Simulation summary

[r²SCAN] Sn3Pt12V (P4/mmm): magnetic moment = 0.08 μB per atom
[r2SCAN+rVV10] Eu(H2PO4)2·H2O (P-1): magnetic moment = 0.39 μB per atom
[r2SCAN+rVV10] HfCoTe2 (Cmce): magnetic moment = 0.00 μB per atom
[r²SCAN] Mo4Fe25 (I-43m): magnetic moment = 2.11 μB per atom
[r²SCAN] Pd4V2ZrAs4 (Pm): magnetic moment = 0.00 μB per atom
[r²SCAN] BiSnSc4O (Cmcm): magnetic moment = 0.01 μB per atom
[r2SCAN+U] CoLi6Br8 (Fm-3m): magnetic moment = 0.00 μB per atom
[r²SCAN] NbCrNi6 (Pmm2): magnetic moment = 0.00 μB per atom